Computed values

[HSE06 hybrid DFT] HfO2 (Pca21), F on O's site next to Sc on Hf's site, in its lowest form at each charge (remark: not checked against measurements): relaxation volume (charge -2, Fermi level at the valence band top) = 5.2 Å³, relaxation volume (charge -2, Fermi level at the conduction band bottom) = 2.4 Å³, slope of the formation energy with tensile biaxial strain in the (001) plane (charge -2, Fermi level at the valence band top) = 6 meV/%, slope of the formation energy with tensile strain under uniaxial stress along [100] (charge -2, Fermi level at the valence band top) = 36 meV/%
[HSE06 hybrid DFT] 4H-SiC, pair made of an arsenic-for-silicon substitution and an interstitial nitrogen atom, in its lowest form at each charge (remark: the pair may not be bound; not checked against measurements): relaxation volume (charge +2, Fermi level at the valence band top) = 12.7 Å³, relaxation volume (charge +2, Fermi level at the conduction band bottom) = 13.4 Å³, slope of the formation energy with tensile biaxial strain in the (001) plane (charge +2, Fermi level at the valence band top) = -414 meV/%, slope of the formation energy with tensile strain under uniaxial stress along [100] (charge +2, Fermi level at the valence band top, minimum over orientations) = -212 meV/%, slope of the formation energy with tensile strain under uniaxial stress along [100] (charge +2, Fermi level at the valence band top, maximum over orientations) = -70 meV/%